Computed values

Formula; Space group; Case; Theory; Remark; Result
ZrN; Fm-3m; cobalt-for-nitrogen substitution (Co(N)), element-rich limits at μi = μi(pure element) or where a vacancy formation energy reaches zero, other compounds neglected; PBEsol on r2SCAN geometries; not checked against measurements; "solution energy of Co under Zr-rich conditions, relative to bulk Co 1.87 eV; solution energy of Co under N-rich conditions, relative to bulk Co 4.84 eV"
an extra Zn atom in silicon-rich hydrogenated amorphous silicon nitride (SiN:H) with 13% H; -; charge +2, Fermi level at mid-gap, mean over cells' lowest sites; PBEsol on r2SCAN geometries; "not checked against measurements; the glass is a bond-switching model; the glass settled further in some cells"; "formation energy with μ_Zn = E(bulk Zn) 2.54 eV; solution energy with a gas-phase Zn atom as reference 0.95 eV"
an extra Mg atom in amorphous SiBCN with 8% H; -; charge +2, Fermi level at mid-gap, mean over cells' lowest sites; r2SCAN+rVV10 on r2SCAN geometries; "not checked against measurements; the glass is a bond-switching model; the guest binds to a flaw of the glass in some cells; the glass settled further in some cells"; "formation energy with μ_Mg = E(bulk Mg) -0.85 eV; solution energy with a gas-phase Mg atom as reference -2.67 eV"
normal-density SiO2 continuous random network generated by bond switching; -; one He atom, lowest-energy interstitial site of one cell, centre 3.05 Å from the nearest pristine host atom, shortest contact with the host He···O 3.06 Å; r2SCAN on r2SCAN+rVV10 geometries; "not checked against measurements; the glass is a bond-switching model"; gas insertion energy E_ins (w.r.t. the free gas, negative for binding) -0.01 eV
interstitial K in a-C:H (36 at.% H); -; q = +1, EF = Eg/2 above the VBM, average of the lowest-energy sites of all cells; r2SCAN meta-GGA; "not checked against measurements; the glass is a bond-switching model; the glass settled further in some cells"; "formation energy with μ_K = E(bulk K) -0.40 eV; solution energy with a gas-phase K atom as reference -1.25 eV"
interstitial La in a-SiOₓ with stoichiometry parameter x = 1.5; -; q = +1, EF = Eg/2 above the VBM, average of the lowest-energy sites of all cells; r2SCAN meta-GGA; "not checked against measurements; the glass is a bond-switching model"; "formation energy with μ_La = E(bulk La) -0.67 eV; solution energy with a gas-phase La atom as reference -4.60 eV"
WSi2; I4/mmm; Ni on Si's site; PBEsol on r2SCAN geometries; "not checked against measurements; may not be converged with the cell's size"; Ni impurity formation energy, referenced to bulk Ni and bulk Si 1.22 eV
a-C:H network whose H atomic fraction is 36% (represented by C96H54); -; one NO molecule, lowest-energy interstitial site of one cell, centre 2.84 Å from the nearest pristine host atom, shortest contact with the host N···H 2.58 Å; r2SCAN+rVV10; "not checked against measurements; the glass is a bond-switching model; the search can miss sites where the gas takes an electron or reacts"; "gas insertion energy E_ins (w.r.t. the free gas, negative for binding) -0.42 eV; zero-point energy correction to the solution energy 0.01 eV"
Ag; Fm-3m; oxygen interstitial (O(i)), energetically favored site, oxygen surrounded by 6 Ag, supplied by H2O decomposition giving off H2; PBEsol on rescaled r2SCAN geometries; the same calculation in r2SCAN missed its lab check on heats of solution; "energy of solution ΔE_sol (ZPE not included) 2.91 eV; energy of solution corrected for zero-point vibrations using r2SCAN frequencies 2.67 eV"
Nb2N; P-31m; Al on Nb's site; PBEsol on r2SCAN geometries; not checked against measurements; Al impurity formation energy, referenced to bulk Al and bulk Nb 1.31 eV
extra Al atom in phosphosilicate glass with one P to eight Si; -; q = +1, EF = Eg/2 above the VBM, average of the lowest-energy sites of all cells; PBEsol on r2SCAN geometries; "not checked against measurements; the glass is a bond-switching model"; "formation energy with μ_Al = E(bulk Al) -1.43 eV; solution energy with a gas-phase Al atom as reference -5.23 eV"
low-k organosilicate glass (SiCOH) with a 1:1 CH3:Si ratio (Si22C22O33H66 supercell); -; one Xe atom, lowest-energy interstitial site of one cell, centre 2.66 Å from the nearest pristine host atom, shortest contact with the host Xe···H 2.84 Å; r2SCAN on r2SCAN+rVV10 geometries; "not checked against measurements; the glass is a bond-switching model"; gas insertion energy E_ins (w.r.t. the free gas, negative for binding) 0.18 eV
an extra Ru atom in organosilicate glass (SiCOH) with one methyl group to three Si; -; charge +2, Fermi level at mid-gap, mean over cells' lowest sites; HSE06 on r2SCAN geometries; "not checked against measurements; the glass is a bond-switching model"; solution energy with a gas-phase Ru atom as reference 0.55 eV
Ir; Fm-3m; bromine interstitial (Br(i)), ground-state configuration, Br adjacent to 4 Ir, Br2 gas as the Br reservoir; PBEsol on rescaled r2SCAN geometries; "not checked against measurements; the small cell strains the interstitial, raising its energy"; "energy of solution ΔE_sol (ZPE not included) 10.96 eV; energy of solution corrected for zero-point vibrations using r2SCAN frequencies 11.02 eV"
NiSi; Pnma; lithium-for-silicon substitution (Li(Si)), element-rich limits at μi = μi(pure element) or where a vacancy formation energy reaches zero, other compounds neglected; RPBE on r2SCAN geometries; not checked against measurements; "solution energy of Li under Ni-rich conditions, relative to bulk Li -0.57 eV; solution energy of Li under Si-rich conditions, relative to bulk Li 0.36 eV"
Ti; P63/mmc; H at a vacancy trap site, H coordination: 5 Ti, incl. E_f(vacancy), H source: H2 gas; RPBE on rescaled r2SCAN geometries; not checked against measurements; "energy of solution ΔE_sol (ZPE not included) 1.51 eV; energy of solution corrected for zero-point vibrations using r2SCAN frequencies 1.57 eV"
single K atom inserted into an amorphous SiN:H network with 20 at.% H; -; q = +1, EF = Eg/2 above the VBM, average of the lowest-energy sites of all cells; DD-PBE0 on r2SCAN geometries; "not checked against measurements; the glass is a bond-switching model; the guest binds to a flaw of the glass in some cells"; solution energy with a gas-phase K atom as reference -2.00 eV
single interstitial In atom in a-Ta2O5; -; q = +2, EF = Eg/2 above the VBM, average of the lowest-energy sites of all cells; r2SCAN meta-GGA; "not checked against measurements; a learned potential made the glass"; "formation energy with μ_In = E(bulk In) -0.59 eV; solution energy with a gas-phase In atom as reference -2.99 eV"
CuAl2; I4/mcm; Na on Al's site, rich limits set by the pure elements or spontaneous vacancies, ignoring other compounds; PBEsol on r2SCAN geometries; not checked against measurements; "solution energy of Na under Cu-rich conditions, relative to bulk Na 0.94 eV; solution energy of Na under Al-rich conditions, relative to bulk Na 1.20 eV"
ZrB2; P6/mmm; cobalt-for-zirconium substitution (Co(Zr)), element-rich limits at μi = μi(pure element) or where a vacancy formation energy reaches zero, other compounds neglected; PBEsol on r2SCAN geometries; "not checked against measurements; may not be converged with the cell's size"; "solution energy of Co under Zr-rich conditions, relative to bulk Co 4.90 eV; solution energy of Co under B-rich conditions, relative to bulk Co 1.65 eV"
Ta2N; P-31m; silicon-for-tantalum substitution (Si(Ta)), element-rich limits at μi = μi(pure element) or where a vacancy formation energy reaches zero, other compounds neglected; r2SCAN meta-GGA; not checked against measurements; "solution energy of Si under Ta-rich conditions, relative to bulk Si 3.14 eV; solution energy of Si under N-rich conditions, relative to bulk Si 1.60 eV"
NiAl; Pm-3m; Na on Ni's site, rich limits set by the pure elements or spontaneous vacancies, ignoring other compounds; RPBE on r2SCAN geometries; not checked against measurements; "solution energy of Na under Ni-rich conditions, relative to bulk Na 3.29 eV; solution energy of Na under Al-rich conditions, relative to bulk Na 2.25 eV"
single interstitial Mo atom in a-Ir45Ta55; -; geometry-optimized from the largest cavities, site average; r2SCAN meta-GGA; "not checked against measurements; a learned potential made the glass"; "formation energy with μ_Mo = E(bulk Mo) 0.66 eV; saddle-point solution energy of the lowest-barrier hop vs. bulk Mo 2.22 eV"
a-SiC:H with 42 at.% H (modeled as Si40C44H60); -; one N2 molecule, lowest-energy interstitial site of one cell, centre 2.9 Å from the nearest pristine host atom, shortest contact with the host N···H 2.61 Å; rev-vdW-DF2 on r2SCAN+rVV10 geometries; "not checked against measurements; the glass is a bond-switching model"; gas insertion energy E_ins (w.r.t. the free gas, negative for binding) -0.33 eV